We ran ωB97M-V/SMD//B3LYP-D4 on the first intermediate in the aqueous cleavage of the Si-N bond of SiF3-NHSiH3 (a cluster model of silicon nitride) by H3PO4 with H3O⁺ (3 further explicit waters, etchant at 1 mol/L, its parts already together, associative path; at this point: adduct) and found that its WBI(Si–N_leaving) is 0.81, its intrinsic atomic orbital (IAO) charge on the Si center is 1.97 e, its leaving-nitrogen IAO charge is -1.20 e and its Wiberg bond order of the new Si–O bond is 0.44.
We ran ωB97M-V/SMD//B3LYP-D4 on the second intermediate in the aqueous cleavage of the Si-N bond of Si(NH2)3-N(CH3)SiH3 (a cluster model of SiCN) by OH⁻ (3 further explicit waters, etchant at 1 mol/L, associative path; at this point: adduct) and found that its WBI(Si–N_leaving) is 0.64, its intrinsic atomic orbital (IAO) charge on the Si center is 1.72 e, its leaving-nitrogen IAO charge is -1.02 e and its Wiberg bond order of the new Si–O bond is 0.71.
We ran ωB97M-V/SMD//B3LYP-D4 on TS2 of the aqueous Si(NH<sub>2</sub>)<sub>3</sub>-N(SiH<sub>3</sub>)<sub>2</sub> + H2O reaction assisted by HF (Si–N cleavage, cluster model of SiN_x) (3 further explicit waters, etchant at 1 mol/L, associative path; at this point: 2 H transfers) and found that its WBI(Si–N_leaving) is 0.65, its intrinsic atomic orbital (IAO) charge on the Si center is 1.70 e and its leaving-nitrogen IAO charge is -1.34 e.
We ran ωB97M-V/SMD//B3LYP-D4 on the eighth transition state in the aqueous cleavage of the Si-N bond of Si(NH2)3-N(CH3)SiH3 (a cluster model of SiCN) by water (helped by H3PO4) (3 further explicit waters, etchant at 1 mol/L, associative path; at this point: H transfer) and found that its WBI(Si–N_leaving) is 0.59, its intrinsic atomic orbital (IAO) charge on the Si center is 1.73 e and its leaving-nitrogen IAO charge is -0.92 e.
When the first intermediate of Si-N bond cleavage by HF in the silicon nitride cluster model Si(NH<sub>2</sub>)<sub>2</sub>F-NHSiH<sub>3</sub> in water (2 further explicit waters, etchant at 1 mol/L, associative path; at this point: adduct) is calculated with ωB97M-V/SMD//B3LYP-D4, the WBI(Si–N_leaving) is 0.77, the intrinsic atomic orbital (IAO) charge on the Si center is 1.86 e and the leaving-nitrogen IAO charge is -1.19 e.
We ran ωB97M-V/SMD//B3LYP-D4 on the second intermediate that forms as the OH⁻ ion splits the Si–N bond of an aqueous Si(NH<sub>2</sub>)<sub>2</sub>(OH)-NHSiH<sub>3</sub> cluster used to model Si3N4 (3 further explicit waters, etchant at 1 mol/L, associative path; at this point: adduct) and found that its WBI(Si–N_leaving) is 0.37, its intrinsic atomic orbital (IAO) charge on the Si center is 1.76 e and its leaving-nitrogen IAO charge is -0.95 e.
When the third intermediate in the aqueous cleavage of the Si-N bond of Si(NH2)3-NHSi(NH2)3 (a cluster model of silicon nitride) by HF2⁻ (3 further explicit waters, etchant at 1 mol/L, associative path; at this point: adduct) is calculated with ωB97M-V/SMD//B3LYP-D4, the WBI(Si–N_leaving) is 0.39, the intrinsic atomic orbital (IAO) charge on the Si center is 1.76 e, the leaving-nitrogen IAO charge is -0.97 e and the Wiberg bond order of the new Si–F bond is 0.48.
When the second intermediate in the aqueous cleavage of the Si-N bond of SiF3-N(SiH3)2 (a cluster model of silicon nitride) by two HF (3 further explicit waters, etchant at 1 mol/L, its parts already together, associative path; at this point: adduct) is calculated with ωB97M-V/SMD//B3LYP-D4, the WBI(Si–N_leaving) is 0.46, the intrinsic atomic orbital (IAO) charge on the Si center is 2.05 e and the leaving-nitrogen IAO charge is -1.11 e.
We ran ωB97M-V/SMD//B3LYP-D4 on the first transition state (TS1) in the aqueous reaction of H2O with Si(OH)<sub>3</sub>-NHSi(CH<sub>3</sub>)<sub>3</sub> (SiCN model cluster, Si-N bond cleavage) (3 further explicit waters, in pure water, associative path; at this point: Si-O forms and 2 H transfers) and found that its WBI(Si–N_leaving) is 0.51, its intrinsic atomic orbital (IAO) charge on the Si center is 1.86 e, its leaving-nitrogen IAO charge is -0.92 e and its Wiberg index of the developing Si···O bond is 0.24.
We ran ωB97M-V/SMD//B3LYP-D4 on the first transition state in the aqueous cleavage of the Si-N bond of Si(NHSiH3)2(NH2)-NHSiH3 (a cluster model of silicon nitride) by F⁻ (3 further explicit waters, etchant at 1 mol/L, associative path; at this point: Si-F forms) and found that its WBI(Si–N_leaving) is 0.76, its intrinsic atomic orbital (IAO) charge on the Si center is 1.72 e, its leaving-nitrogen IAO charge is -1.18 e and its Wiberg index of the developing Si···F bond is 0.19.
When the first intermediate in the aqueous cleavage of the Si-N bond of Si(NH2)(OH)2-NHSiH3 (a cluster model of silicon nitride) by HF with H3O⁺ (3 further explicit waters, etchant at 1 mol/L, its parts already together, associative path; at this point: adduct) is calculated with ωB97M-V/SMD//B3LYP-D4, the WBI(Si–N_leaving) is 0.79, the intrinsic atomic orbital (IAO) charge on the Si center is 1.85 e, the leaving-nitrogen IAO charge is -1.18 e and the Wiberg bond order of the new Si–F bond is 0.47.
When the first transition state in the aqueous cleavage of the Si-N bond of SiF-NH at a corner of the cage Si4(NH)6, whose other corners bear H (a cluster model of silicon nitride) by water (3 further explicit waters, in pure water, associative path; at this point: Si-O forms and 3 H transfers) is calculated with ωB97M-V/SMD//B3LYP-D4, the WBI(Si–N_leaving) is 0.65, the intrinsic atomic orbital (IAO) charge on the Si center is 1.77 e, the leaving-nitrogen IAO charge is -1.21 e and the Wiberg index of the developing Si···O bond is 0.56.
When the seventh transition state in the aqueous cleavage of the Si-N bond of Si(NH2)2(OH)-NHSiH3 (a cluster model of silicon nitride) by HF (3 further explicit waters, etchant at 1 mol/L, associative path; at this point: Si-N breaks) is calculated with ωB97M-V/SMD//B3LYP-D4, the WBI(Si–N_leaving) is 0.18, the intrinsic atomic orbital (IAO) charge on the Si center is 1.83 e and the leaving-nitrogen IAO charge is -0.98 e.
When the first intermediate in the aqueous cleavage of the Si-N bond of Si(NH2)3-NHSi(OH)3 (a cluster model of silicon nitride) by F⁻ (3 further explicit waters, etchant at 1 mol/L, associative path; at this point: adduct) is calculated with ωB97M-V/SMD//B3LYP-D4, the WBI(Si–N_leaving) is 0.69, the intrinsic atomic orbital (IAO) charge on the Si center is 1.73 e, the leaving-nitrogen IAO charge is -1.20 e and the Wiberg bond order of the new Si–F bond is 0.40.
When the first transition state in the aqueous cleavage of the Si-N bond of SiH2(NH2)-NHSiH3 (a cluster model of hydrogen-rich nitride or polysilazane) by HF2⁻ (3 further explicit waters, etchant at 1 mol/L, associative path; at this point: Si-F forms) is calculated with ωB97M-V/SMD//B3LYP-D4, the WBI(Si–N_leaving) is 0.88, the intrinsic atomic orbital (IAO) charge on the Si center is 1.25 e, the leaving-nitrogen IAO charge is -1.17 e and the Wiberg index of the developing Si···F bond is 0.11.
We ran ωB97M-V/SMD//B3LYP-D4 on the first transition state in the aqueous cleavage of the Si-N bond of Si(OSi(OH)3)(OH)2-NHSiH3 (a cluster model of nitride with silica on it) by OH⁻ (3 further explicit waters, etchant at 1 mol/L, associative path; at this point: Si-O forms and H transfer) and found that its WBI(Si–N_leaving) is 0.76, its intrinsic atomic orbital (IAO) charge on the Si center is 1.82 e, its leaving-nitrogen IAO charge is -1.18 e and its Wiberg index of the developing Si···O bond is 0.40.
We ran ωB97M-V/SMD//B3LYP-D4 on the third transition state in the aqueous cleavage of the Si-N bond of Si(NHSiH3)2(NH2)-NHSiH3 (a cluster model of silicon nitride) by HF (3 further explicit waters, etchant at 1 mol/L, associative path; at this point: Si-N breaks) and found that its WBI(Si–N_leaving) is 0.17, its intrinsic atomic orbital (IAO) charge on the Si center is 1.80 e and its leaving-nitrogen IAO charge is -0.98 e.
We ran ωB97M-V/SMD//B3LYP-D4 on the second transition state in the aqueous cleavage of the Si-N bond of Si(OH)3-NH2 (a cluster model of silicon nitride) by F⁻ (3 further explicit waters, etchant at 1 mol/L, associative path; at this point: H transfer) and found that its WBI(Si–N_leaving) is 0.55, its intrinsic atomic orbital (IAO) charge on the Si center is 1.88 e and its leaving-nitrogen IAO charge is -0.90 e.
We ran ωB97M-V/SMD//B3LYP-D4 on the first transition state in the aqueous cleavage of the Si-N bond of Si(NHSiH3)2F-NHSiH3 (a cluster model of silicon nitride) by water (helped by ethylenediamine) (3 further explicit waters, etchant at 1 mol/L, associative path; at this point: Si-O forms) and found that its WBI(Si–N_leaving) is 0.77, its intrinsic atomic orbital (IAO) charge on the Si center is 1.81 e, its leaving-nitrogen IAO charge is -1.19 e and its Wiberg index of the developing Si···O bond is 0.15.
When the third transition state in the aqueous cleavage of the Si-N bond of Si(NHSiH3)2(OH)-NHSiH3 (a cluster model of silicon nitride) by HF with HCl (3 further explicit waters, etchant at 1 mol/L, its parts already together, associative path; at this point: Si-N breaks) is calculated with ωB97M-V/SMD//B3LYP-D4, the WBI(Si–N_leaving) is 0.16, the intrinsic atomic orbital (IAO) charge on the Si center is 1.87 e and the leaving-nitrogen IAO charge is -0.99 e.
When the second transition state in the aqueous cleavage of the Si-N bond of Si(NHSiH3)(OSiH3)(OH)-NHSiH3 (a cluster model of silicon oxynitride) by water (helped by H3PO4) (3 further explicit waters, etchant at 1 mol/L, associative path; at this point: H transfer) is calculated with ωB97M-V/SMD//B3LYP-D4, the WBI(Si–N_leaving) is 0.37, the intrinsic atomic orbital (IAO) charge on the Si center is 1.80 e and the leaving-nitrogen IAO charge is -0.93 e.
When the third intermediate in the aqueous cleavage of the Si-N bond of SiF3-N(SiH3)2 (a cluster model of silicon nitride) by HF2⁻ with NH4⁺ (3 further explicit waters, etchant at 1 mol/L, its parts already together, associative path; at this point: adduct) is calculated with ωB97M-V/SMD//B3LYP-D4, the WBI(Si–N_leaving) is 0.41, the intrinsic atomic orbital (IAO) charge on the Si center is 1.98 e and the leaving-nitrogen IAO charge is -1.10 e.
When the second transition state in the aqueous cleavage of the Si-N bond of Si(OH)3-NH2 (a cluster model of silicon nitride) by water (2 further explicit waters, in pure water, associative path; at this point: Si-N breaks) is calculated with ωB97M-V/SMD//B3LYP-D4, the WBI(Si–N_leaving) is 0.22, the intrinsic atomic orbital (IAO) charge on the Si center is 1.90 e and the leaving-nitrogen IAO charge is -0.81 e.
When the first transition state in the aqueous cleavage of the Si-N bond of Si(NH2)3-N(SiH3)2 (a cluster model of silicon nitride) by HF with acetic acid (3 further explicit waters, etchant at 1 mol/L, its parts already together, associative path; at this point: Si-F forms) is calculated with ωB97M-V/SMD//B3LYP-D4, the WBI(Si–N_leaving) is 0.69, the intrinsic atomic orbital (IAO) charge on the Si center is 1.73 e, the leaving-nitrogen IAO charge is -1.33 e and the Wiberg index of the developing Si···F bond is 0.19.